Computed values

Calculations on hexagonal ZrPd₂Be₃ (space group P6/mmm, hexagonal) with r2SCAN+rVV10 yield a compression modulus of 161 GPa. Calculations on the orthorhombic NbCuSi(210) surface (space group Pnma, orthorhombic) with DFT (r2SCAN) yield a surface energy of 2.0 J m-2. With DFT (r2SCAN), we obtain for tetragonal Nb₅Be₂Si (space group I4/mcm, tetragonal) (spin-orbit: if heavy) a 300 K resistivity of 8-nm-wide square nanowires from r2SCAN, corrected for spin-orbit interaction where applicable of 79.3 uOhm cm. With the bands' velocities (r2SCAN, with PBEsol's spin-orbit correction), we obtain for V2WRe (space group P42/mmc) a Drude plasma energy at the r2SCAN level, with any correction for the spin-orbit interaction of 4.03 eV. Calculations on orthorhombic Tl₂Zn₃S₄ (space group Ibam, orthorhombic) with r2SCAN+rVV10 yield a formation energy per atom of -0.7 eV atom⁻¹. Calculations on the (11-24) surface of NiAs-type MgTe (space group P63/mmc) with DFT-PBEsol yield a surface energy of 0.4 J m-2. Calculations on orthorhombic Ta₃Re (space group Immm, orthorhombic) with DFT (r2SCAN) yield a compression modulus of 245 GPa. With r2SCAN+rVV10, we obtain for the (011) surface of KTlTe (space group Pnma) a surface energy of 0.3 J m-2. With Boltzmann equation in PET-MAD, on a structure that the potential relaxed and DFT didn't, we obtain for rhombohedral yttrium borate (YBO₃) (space group R3̄c, rhombohedral) (temperature: 300, grain: 20) a mean phonon thermal conductivity κph at 300 K and 20 nm grain size from the Boltzmann transport equation with a machine-learned interatomic potential of 3.71 W m⁻¹ K⁻¹. Calculations on tetragonal Tl₅IBr₈ (space group I4̄, tetragonal) with DD-RSH-CAM with spin-orbit coupling yield a calculated energy by which the lowest direct gap exceeds the band gap with the DD-RSH-CAM functional of 0.00 eV. With DFT (r2SCAN), we obtain for MgZrOsSn (space group F-43m) a formation energy per atom of -0.3 eV atom⁻¹. Calculations on monoclinic Cs₂RbHf₃Ge₃SbO₁₆ (space group Pc, monoclinic) with r2SCANh yield a cell volume per atom of 21 Å³/atom. With DFT (r2SCAN), we obtain for orthorhombic Ag₃Au₃In (space group Imm2, orthorhombic) a ρ of 13.53 g/cm^3 and an electronic density of states at the Fermi level N(EF) of 0.275 per eV per atom. With r2SCAN+rVV10, we obtain for the tetragonal MgCuSb(110) surface (space group I4̄c2, tetragonal) a surface energy of 0.8 J m-2. With r2SCAN+U, we obtain for monoclinic TaVO₅ (space group Cc, monoclinic) an optical permittivity ε_opt of 6.03. With r2SCAN+rVV10, we obtain for monoclinic Ge₂Te₃ (space group C2, monoclinic) (without spin polarization) a ρ of 5.19 g/cm^3 and a cohesive energy of 3.15 eV atom⁻¹.